DFT results

Mo(111) with adsorbed MoO$_2$ | RPBE//rev-vdW-DF2 (remark: the same calculation in rev-vdW-DF2 missed its lab check on binding energies) | harmonic free energy of adsorption at 10 Pa and 200 °C: -4.47 eV | harmonic free energy of adsorption at 10 Pa and 300 °C: -4.18 eV | harmonic free energy of adsorption at 10 Pa and 400 °C: -3.89 eV
Ru(0001) with adsorbed N$_2$O | rev-vdW-DF2 (remark: this method missed its lab check on binding energies; some starts fell apart, so it may be short-lived) | harmonic free energy of adsorption at 10 Pa and 200 °C: -0.07 eV | harmonic free energy of adsorption at 10 Pa and 300 °C: 0.18 eV | harmonic free energy of adsorption at 10 Pa and 400 °C: 0.43 eV